Computed values

| compound | space group | functional | remark | result |
|---|---|---|---|---|
| AlAsSiSe | P3m1 | optB88-vdW | - | second-order elastic constant C13 13.19 GPa; second-order elastic constant C33 30.68 GPa; second-order elastic constant C44 8.85 GPa; isotropic Poisson ratio (VRH) 0.248 |
| Ti5TaC3 | P31m | LDA | doubtful: it includes the strain energy of another functional's geometry | formation energy from the elements -0.65 eV/atom |